According to r2SCAN+rVV10, the reaction O-SiH3* + HCOOH → O-SiH2(O2CH)* + H2 (co-reactant's ligand exchange; following O-H* + SiH3(NiPr2) → O-SiH3* + HNiPr2; the grafted Si is bonded to one O of the surface) on α-cristobalite SiO2(101) with 4.9 single silanols per nm² (1.63 nm² cell) (remark: this method missed its lab check on barriers) has an activation barrier (from the adsorbed state) of 1.17 eV, a transition-state energy (relative to the separated reactants) of 0.40 eV and a reverse barrier (from the adsorbed products) of 1.35 eV.
According to RPBE//r2SCAN+rVV10, the etch step COF2(g) → COF (on 1 N) + F (on 1 Si) (COF2 breaking its C-F bond) on unpassivated β-Si₃N₄ (10-10) surface (1.32 nm² cell) (remark: not checked against measurements; a higher saddle may lie on the way; a lower path may exist) has an activation barrier (from the adsorbed state) of 0.70 eV, a transition-state energy (relative to the separated reactants) of 0.36 eV and a reverse barrier of 1.62 eV.
At the HSE06-D3(BJ)//r2SCAN+rVV10 with a CCSD(T) cluster correction level, the etch step (*Ge)2(*GeH)Ge• + CH3F(g) → (*Ge)2(*GeH)GeF + CH3(g) (the dangling bond taking F from CH3F) on (100) germanium with a 2×1 dimer reconstruction and every dimer atom singly H-terminated (1.28 nm² cell) (remark: this method missed its lab check on barriers; semilocal DFT tends to lower or remove radicals' barriers) shows an activation barrier (from the adsorbed state) of 1.47 eV, a transition-state energy (relative to the separated reactants) of 1.26 eV, a reverse barrier (from the adsorbed products) of 1.42 eV and an overall barrier (largest rise from any state to a later one, desorption included) of 1.47 eV.
According to RPBE//r2SCAN+rVV10, the reaction SiH2I2(g) → SiH2I* + I* (dissociative adsorption) at neighbouring atoms of two dimers in one row (bare Si and bare Si) on otherwise H-passivated Si(001)-2×1 surface (2.36 nm² cell) (remark: r2SCAN+rVV10 missed its lab check on barriers; a barrierless path may exist) has an activation barrier (from the adsorbed state) of 0.08 eV, a transition-state energy (relative to the separated reactants) of 0.22 eV, a reverse barrier of 2.10 eV and an overall barrier (largest rise from any state to a later one) of 0.22 eV.